| Compound | System | Method | Remark | log10 of the uptake rate ratio of Si3N4 to SiO2 at 150 °C | log10 of the uptake rate ratio of Si3N4 to SiO2 at 250 °C | log10 of the uptake rate ratio of Si3N4 to SiO2 at 350 °C |
|---|---|---|---|---|---|---|
| a-Si3N4 with 4.3×10¹⁴ cm⁻² NH2 and 4.3×10¹⁴ cm⁻² NH versus a-SiO2 with 4.1×10¹⁴ cm⁻² OH | initial uptake of HfCl4 after the inhibitor acetylacetone (enol) (100 Pa; a full layer wherever it stays), precursor pressure at the surface 10 Pa | transition-state theory on ωB97M-V//r2SCAN+rVV10 (no better than guessing on published processes) | r2SCAN+rVV10 missed its lab check on sticking probabilities; first steps on ideal surfaces, not a film's selectivity; one patch of a glass that a learned potential made; the slab has a lower form; this approach missed its lab check on selectivity; uptake on Si3N4 may be too high | 0.0 | 0.0 | 0.0 |